{"compound": "gas-phase reaction SeH(NiPr2) → SeH(NHiPr) + propene", "method": "PBE0-D3(BJ)", "remark": "not checked against measurements", "reaction enthalpy at 298 K [kJ mol⁻¹]": 76.1, "reaction entropy at 298 K and 1 bar [J/(mol K)]": 190}
{"compound": "cubic yttria", "system": "Al_Y defect, charge 0, on the Y site with 6 O at 2.25 to 2.33 Å, atom: O with 3 Y at 2.15 to 2.18 Å, 2.8 Å from the defect", "method": "r²SCAN ΔSCF", "remark": "such values missed their lab check", "O 1s core-level binding energy shift from the defect-free crystal [eV]": -0.51, "initial-state contribution to the O 1s core-level shift relative to the perfect crystal [eV]": -0.48, "ΔE_B(O 1s) due to final-state effects (vs. the pristine host) [eV]": -0.03}
{"compound": "alpha-cristobalite SiO₂ (101) surface, single silanol coverage 4.9 /nm²", "system": "reaction O-Si(nPr)(OMe)2* + H → O-Si(nPr)(OMe)* + MeOH (ligand's removal by a hydrogen atom; following O-H* + Si(nPr)(OMe)3 → O-Si(nPr)(OMe)2* + MeOH; the grafted Si is bonded to one O of the surface), lateral cell area of 1.63 nm²", "method": "RPBE//r²SCAN+rVV10", "remark": "not checked against measurements", "activation energy from the adsorbed state [eV]": 0.98, "ΔE‡ measured from the infinitely separated reactants [eV]": 1.03, "reverse barrier from the adsorbed products [eV]": 0.96, "maximum uphill energy along the full pathway through desorption, from any state to any later one [eV]": 1.03}
{"compound": "a single Ir adatom on bare β-Si3N4(0001)", "method": "PBEsol", "remark": "the same calculation in r2SCAN+rVV10 missed its lab check on barriers; the surface is metastable, as it has a lower form", "adatom migration barrier for hopping in the most favourable direction [eV]": 2.929}
{"compound": "rhodium metal", "space_group": "Fm3̄m", "system": "substitutional Sb on the Rh site at the 1/2⟨110⟩ 60° dislocation, Burgers vector b = 1/2⟨110⟩, ξ = ⟨110⟩, glide on (111), linear defect density of 1 per 8.0 Å", "method": "PBEsol", "nearest-neighbor distance of Sb at the dislocation core [angstrom]": 2.62, "net charge of Sb at the dislocation core from Löwdin population analysis [e]": 0.12, "distance of the lowest-energy site from the dislocation core centre [angstrom]": 3.0, "percentage excess in Voronoi volume at its preferred site in the pristine core [%]": 7.3}
{"compound": "amorphous oxide of In and Ga in the atomic ratio 1:2", "system": "O atom (bonded to 2 In and 1 Ga; 2.73 Å from the defect) at interstitial H (charge -1; as H on metal; nearest metals Ga at 1.5 Å, Ga at 2.1 Å, In at 2.8 Å, Ga at 2.8 Å and In at 2.9 Å)", "method": "LAK on r²SCAN geometries", "remark": "such values missed their lab check; a learned potential made the glass; usually not the lowest form at this charge", "¹⁷O quadrupolar coupling constant C_Q [MHz]": 4.03}
{"compound": "silicon", "space_group": "Fd3̄m", "system": "Ga_Si at the (111) intrinsic stacking fault, -1 charge state, referenced to the corresponding site in the bulk", "method": "r²SCAN (VASP)", "remark": "not checked against measurements; may be wrong, to judge by measurements", "E_site at d = 0.4 Å from the fault center (hexagonal layer) [eV]": -0.035, "E_site at d = 2.8 Å from the fault center (hexagonal layer) [eV]": -0.032, "E_seg (cubic stacking, 3.6 Å from the fault midplane) [eV]": -0.006, "E_seg (cubic stacking, 5.9 Å from the fault midplane) [eV]": -0.002, "E_seg (cubic stacking, 9.8 Å from the fault midplane) [eV]": -0.001}
{"compound": "InGaZnO₄ in a low-density amorphous state at 5.53 g/cm³", "system": "O atom (neighbours Ga at 1.82 Å (which has 4 O), Zn at 1.94 Å (4 O), Zn at 1.96 Å (4 O); 2.59 Å from the defect) at interstitial H (charge 0; as H on metal; nearest metals Zn at 1.7 Å, Zn at 1.8 Å, Ga at 2.6 Å, Ga at 3.3 Å and Zn at 3.3 Å)", "method": "HSE06 on r²SCAN geometries", "remark": "a learned potential made the glass; this form is never the stable one in HSE06", "oxygen-17 isotropic hyperfine coupling (HFC) [MHz]": -22.0, "¹⁷O hyperfine coupling A_xx (smallest-magnitude principal value) [MHz]": -13.4, "principal ¹⁷O hyperfine coupling constant of intermediate magnitude [MHz]": -13.7, "oxygen-17 principal hyperfine parameter A of largest magnitude [MHz]": -39.0}